First-principles data

With rev-vdW-DF2, we obtain for In2Zn2O5 in #164 a lowest zone-center optical phonon frequency (negative if imaginary) of 39.04 1/cm.
With WC, we obtain for NbLi7 in #225 a lowest zone-center optical phonon frequency (negative if imaginary) of 42.86 1/cm.